* Zr3O [R-3c], +2.25% uniaxial strain along [11-20], other dimensions held: DFT (LDA) electronic DOS in a window of about ±0.2 eV centered on the Fermi energy 0.457 states/eV per atom, E_strained − E_unstrained 5.985 meV/atom, uniaxial stress (tension positive) 4.791 GPa
* VPt₂Se₅Te [#156]: DFT-HSE06 calculated band gap 0.00 eV
* Li₃LuAs₂ [#164]: MGGAC hole effective mass m_h* harmonically averaged over directions 0.322 m_0
* CH₃F₂NOS [#2], at 0.5 GPa: HSE06+D3 average volume per atom 10.9 Å³/atom
* BaHfAsPO8 [Cm], +1.6% biaxial strain in the (100) plane: DFT-HSE06 calculated band gap 6.38 eV
* CoIr₂Si₄ [#12], at the lattice parameters of CoIr₂Ge₄: DFT-PBEsol total magnetic moment per atom 0.05 μB/atom
* Ru3Ni2Al5 [P2/m], -0.75% biaxial strain in the (001) plane: MACE-MPA-0 (machine-learned potential) average volume per atom 12.9 Å³/atom
* Sr2C3 [Pnnm]: DFT-PBEsol average volume per atom 19.5 Å³/atom
* ordered Hg₀.₆Zn₀.₄Te [#160]: DFT-HSE06 (remark: doubtful: it includes the strain energy of another functional's geometry) enthalpy of formation -0.39 eV atom⁻¹
* FeZn₂Al₃Ga₃ [#189]: DFT-r2SCAN average volume per atom 14.9 Å³/atom
* PbS (lead monosulfide) [#63], at 4 GPa: RS-DDH calculated band gap 1.31 eV; vs observed: PbS (NaCl type, Fm-3m) at ambient pressure: band gap 0.42 eV (300 K, direct)
* Ti4Pd4AgAu3 [Imm2]: DFT-PBEsol ρ_calc 11.65 g/cm^3, mean distance to the closest neighbouring atom 2.694 Å, lattice constant a 4.708 Å, lattice constant b 9.416 Å, lattice constant c 8.459 Å, avg. NN distance at the Ti site (12 neighbors) 2.846 Å